DFT results

S3SeSn2 (Cm, #8), free-standing 2D crystal, 3-layer stack by HSE06@PBE → theoretical minimum vertical band gap 1.688 eV
NbO6Pb2Sc (Amm2, #38), N atom occupying an O lattice site (next to 2 Sc), 16.7% N doping by DFT (PBE) → net spin magnetisation per cell 0.945 Bohr magnetons, maximum local spin moment 0.616 Bohr magnetons
AgW (Pm-3m, #221) by vdW-DF-cx → DOS within ~0.4 eV of EF 1.087 states/eV per atom, ΔH_mix from the Im-3m end members W and Ag 1162 meV per atom
platinum dibismuthide(100) surface (I4/mmm, #139), 5.1 Å thick film by DFT (PBE) → WF 4.04 eV